{"compound": "HfO2(-111) (monoclinic, fluorinated, F coverage 18.3 nm⁻²)", "system": "Al atom (bonded to 2 C and Cl, and to F of the surface) of intact adsorbed AlMe2Cl, adsorbate coverage of 0.76 per nm²", "method": "HSE06 ΔSCF on r²SCAN+rVV10 geometries", "remark": "its lab check passed, but had no case like this; the surface is metastable, as it has a lower form; its calibration, in a metal, may not carry over; a bond of the surface opens", "EB(Al 2p3/2) (adsorbate-free surface E_vac = 0, calibrated to one experimental line) [eV]": 79.71}